(010)-oriented ordered In₀.₂₅Ga₀.₇₅P₀.₂₅Sb₀.₇₅ surface in P1, 10.7 Å thin film by PET-OMAD-S (machine-learned potential) -> surface energy 0.45 J/m^2
NbWV₂S₈ in Pmm2, point defect v_S× (next to 1 V and 2 W), 24 atoms per supercell, pure elements as reference by r2SCAN+D3(BJ) (remark: doubtful: it includes the strain energy of another functional's geometry) -> defect formation energy 3.40 eV